HSEsol run on cubic perovskite BaMoO3 (Pm-3m) finished: electronic density of states near the Fermi level (within about 0.4 eV) = 0.277 states/eV per atom
LDA run on Cr2Nb2C3Si (P3m1), Sn substituting for Si (12-fold site), 25% Sn (remark: doubtful) finished: electronic density of states near the Fermi level (within about 0.4 eV) = 0.771 states/eV per atom, spin polarization near EF = 19.03 %, net spin magnetisation per cell = 6.884 μB, maximum site-projected spin moment = 1.504 μB
r²SCAN run on Ag3 Ba2 Mg1 Sn4 (P-4m2), point defect Mg_{Ag} (q = 0) (5-fold site), 30-site supercell finished: electronic density of states near the Fermi level (within about 0.4 eV) = 0.402 states/eV per atom
r2SCAN+SOC run on Li1 Pd2 Pt1 (Cmmm) finished: electronic density of states near the Fermi level (within about 0.4 eV) = 0.726 states/eV per atom
HSE06 run on Ge1 S5 Sc6 (C2/m) finished: electronic density of states near the Fermi level (within about 0.4 eV) = 0.356 states/eV per atom
r²SCAN run on Au6Ag2Zn3 (C2/m), Hg substituting for Ag, 1 in 6 finished: electronic density of states near the Fermi level (within about 0.4 eV) = 0.238 states/eV per atom
HSE12s run on 1T-ZrTe2 (P-3m1), Pb substituting for Zr, 11.1% Pb finished: electronic density of states near the Fermi level (within about 0.4 eV) = 0.284 states/eV per atom
optPBE-vdW run on Al10 Cu1 Mo4 Ni1 (Pmmm), point defect Va_{Al} (q = 0) (next to 6 Al, 2 Cu and 4 Mo), 32-site supercell finished: electronic density of states near the Fermi level (within about 0.4 eV) = 0.609 states/eV per atom, spin polarization near EF = -12.63 %, net spin magnetisation per cell = 1.671 μB, maximum site-projected spin moment = 0.367 μB